Simulation summary

Crystal  Symmetry  Case  Theory  Remark  Result  measured
C7H6S4  P21/c  -  r²SCAN + spin-orbit coupling  -  energy separation of the spin-split valence bands 0.00 meV; valence-band spin-splitting coefficient α 0.00 eV Å; spin splitting Δ$_{CB}$ 0.00 meV; SOC-induced spin-splitting parameter α (conduction band) 0.00 eV Å  -
SmZnPO  R$\bar{3}$m, No. 166  -  r2SCAN  4f levels left out  ∂E$_{g}$/∂p 13.4 meV/GPa; computed V(dE_g/dV) -1.43 eV; computed slope of the minimum direct gap vs. ln(V/V$_{0}$) -1.92 eV; modulus of hydrostatic compression 107 GPa  -
LiGeTaO$_{5}$  C2/c, No. 15  -  r²SCAN + spin-orbit coupling  -  energy separation of the spin-split valence bands 0.00 meV; valence-band spin-splitting coefficient α 0.00 eV Å; spin splitting Δ$_{CB}$ 0.00 meV; SOC-induced spin-splitting parameter α (conduction band) 0.00 eV Å  -
Na2SrTa2O7  I4/mmm  -  r2SCAN  -  cell volume per atom 13.3 Å3/atom  -
BiCoIrO$_{6}$  P4$_{2}$nm, No. 102  193Ir Mössbauer parameters  r2SCAN  -  isomer shift (IS) at the Ir site relative to Ir metal 0.02 mm/s  -
Hf$_{4}$CoC$_{2}$  Cmcm, No. 63  -  r2SCAN  -  mean atoms-in-molecules (AIM) charge on Hf 1.60 e; mean atoms-in-molecules (AIM) charge on Co -2.03 e; mean atoms-in-molecules (AIM) charge on C -2.18 e  -
Y$_{3}$Bi$_{2}$Te  Immm, No. 71  -  r²SCAN+rVV10  -  mean atoms-in-molecules (AIM) basin volume for Y 17.4 Å3; mean atoms-in-molecules (AIM) basin volume for Bi 44.2 Å3; mean atoms-in-molecules (AIM) basin volume for Te 42.0 Å3  -
CaGa$_{3}$(BO$_{3}$)$_{4}$  R32, No. 155  -  r2SCAN  -  O 2p orbital occupancy per atom 4.9; DOS-weighted average of E − E$_{F}$ over occupied O 2p states -2.79 eV  -
Zr3GeTe3  I4132  -  r²SCAN+rVV10  -  cell volume per atom 25.6 Å3/atom  -
LaCuOS  P4/nmm  -  r2SCAN  -  closest La–O contact distance 2.36 Å; closest Cu–S contact distance 2.40 Å  -
Ba$_{5}$Pd$_{2}$Au  I4/mcm, No. 140  -  r2SCAN  -  interband contribution to ε$_{2}$ at 3 eV 5.7; interband contribution to ε$_{2}$ at 5 eV 4.0  -
CaAgF$_{3}$  Pnma, No. 62  -  r2SCAN  -  cell volume per atom 15.1 Å3/atom  -
SrCu$_{2}$Zn  Pmmn, No. 59  -  r2SCAN  -  Cu 3d orbital occupancy per atom 9.8; DOS-weighted average of E − E$_{F}$ over occupied Cu 3d states -3.16 eV; Zn 3d orbital occupancy per atom 10; DOS-weighted average of E − E$_{F}$ over occupied Zn 3d states -7.42 eV  -
Ta$_{2}$Ru$_{3}$Pt$_{2}$  C2/m, No. 12  -  r2SCAN  -  electronic density of states at the Fermi level N(E$_{F}$) 0.66 per eV per atom  -
CrCoPt$_{2}$  P4/mmm, No. 123  -  r2SCAN  -  interband contribution to ε$_{2}$ at 3 eV 19; interband contribution to ε$_{2}$ at 5 eV 6.7  -
NaBCl$_{4}$  I$\bar{4}$2m, No. 121  -  r2SCAN  -  electron density-of-states effective mass 0.71 mₑ; conduction band effective density of states N$_{c}$ at 300 K 1.5e+19 cm⁻³; energy separation between the two lowest conduction bands 1.19 eV; m$_{h}$* 1.9 mₑ; valence-band density-of-states effective mass 1.8 mₑ; VB effective density of states at 300 K 5.9e+19 cm⁻³  -
Y$_{2}$CoSn$_{6}$  Cmmm, No. 65  -  r2SCAN  -  real part ε$_{1}$ of the complex permittivity for 633 nm light 1.4; absorptive part ε$_{2}$ of the complex permittivity for 633 nm light 26  -
C$_{13}$H$_{7}$F$_{4}$N  P2$_{1}$, No. 4  -  r²SCAN+rVV10 shifted to the HSE06 gap  -  refractive index n (λ → ∞) 1.84; high-frequency dielectric constant 3.38; real part of the complex refractive index at 589 nm 1.94; long-wavelength birefringence 0.572; Δn(589 nm) 0.730; Abbe no. 9.7  -
sudovikovite (PtSe$_{2}$)  -  -  r²SCAN+rVV10  -  modulus of elasticity in shear 30.3 GPa; elastic modulus 74.3 GPa; Poisson ratio (ν) 0.23; mass per unit volume 9.23 g cm⁻³; modulus of hydrostatic compression 21.9 GPa; universal elastic anisotropy index 7.3  density 9.53 g/cm³
C$_{10}$H$_{16}$CdN$_{6}$NiO$_{2}$  C2/c, No. 15  -  r²SCAN+rVV10  -  mean atoms-in-molecules (AIM) basin volume for Cd 15.2 Å3; mean atoms-in-molecules (AIM) basin volume for Ni 12.5 Å3; mean atoms-in-molecules (AIM) basin volume for C 9.1 Å3; mean atoms-in-molecules (AIM) basin volume for O 13.0 Å3; mean atoms-in-molecules (AIM) basin volume for N 18.2 Å3; mean atoms-in-molecules (AIM) basin volume for H 6.2 Å3  -
Tl$_{2}$HfI$_{4}$Br$_{2}$  C2/m, No. 12  -  r²SCAN+rVV10  -  electric field gradient V$_{zz}$ at I 16.0 ×10²¹ V/m²; asymmetry parameter of the electric field gradient at I 0.68; unsigned quadrupole coupling constant (QCC) of I 266 MHz; position of the highest-frequency peak in the iodine NQR spectrum 74.2 MHz; electric field gradient V$_{zz}$ at Br 10.3 ×10²¹ V/m²; asymmetry parameter of the electric field gradient at Br 0.10  -
Tb$_{2}$Fe$_{12}$P$_{7}$  Pm, No. 6  -  r2SCAN  -  ρλ along the worst axis 61.0 ×10⁻¹⁶ Ω m²; transport spin polarisation 10 %  -
RaSr$_{2}$Te$_{3}$  P$\bar{3}$m1, No. 164  -  r²SCAN+rVV10  -  computed E$_{gap}$ 2.03 eV  -
Sc3Au2In  P4/mmm  -  r2SCAN  -  ρλ along the worst axis 13.7 ×10⁻¹⁶ Ω m²  -
Ca$_{2}$In$_{5}$Bi  Pbam, No. 55  -  r2SCAN  -  computed E$_{gap}$ 0.00 eV  -
K$_{2}$Te$_{3}$  Pnma, No. 62  -  r²SCAN+rVV10  -  second-order elastic constant C$_{11}$ 36.7 GPa; second-order elastic constant C$_{12}$ 9.9 GPa; second-order elastic constant C$_{13}$ 17.1 GPa; second-order elastic constant C$_{22}$ 35.4 GPa; second-order elastic constant C$_{23}$ 9.0 GPa; second-order elastic constant C$_{33}$ 22.5 GPa  -
trigonal barium zinc uranium oxide (Ba3ZnU2O9)  P-3m1, no. 164  -  r²SCAN+U shifted to the HSE06 gap  -  refractive index for 589 nm light polarised normal to the c axis 2.08; index of refraction along c at a wavelength of 589 nm 2.10  -
K$_{2}$VBr$_{4}$Cl$_{2}$  C2/m, No. 12  -  r²SCAN+U+rVV10  -  energy separation to the next valence band of the same spin 0.16 eV  -
Y$_{4}$Mg$_{3}$Ni  P4/mmm, No. 123  -  r2SCAN  -  energy width ΔE of the hyperbolic window 0.00 eV; interband ε$_{2}$ averaged over 800–2500 nm 28  -
LiZn$_{2}$ReN$_{4}$  Pmn2$_{1}$, No. 31  -  r2SCAN  -  electric field gradient V$_{zz}$ at Li -0.052 ×10²¹ V/m²; asymmetry parameter of the electric field gradient at Li 0.68; unsigned quadrupole coupling constant (QCC) of Li 0.050 MHz; position of the highest-frequency peak in the lithium NQR spectrum 0.027 MHz; electric field gradient V$_{zz}$ at Zn -0.76 ×10²¹ V/m²; asymmetry parameter of the electric field gradient at Zn 0.93  -
CsCl-type CaPd  Pm-3m  -  r2SCAN  -  colour parameter L* 85; a* value 1; CIELAB b* 18; C* 18  -
K$_{2}$TeF$_{6}$  P4$_{2}$/mnm, No. 136  -  r2SCAN  -  effective hole mass parallel to the ab plane 10 mₑ; m*$_{h}$,∥c 24 mₑ  -